| Formula | System | Functional | Mean net Bader charge of Sr [e] | Mean net Bader charge of Zr [e] | Mean net Bader charge of O [e] |
|---|---|---|---|---|---|
| polar orthorhombic (Pca21) ZrO2 with Sr on 3.12% of the cation sites and compensating vacancies on 1.56% of the O sites | clamped to the polar phase's (111) plane at -2% biaxial strain, in its own lowest orientation, one quasi-random Zr31SrO63 cell | r2SCAN+rVV10 | 1.59 | 2.68 | -1.34 |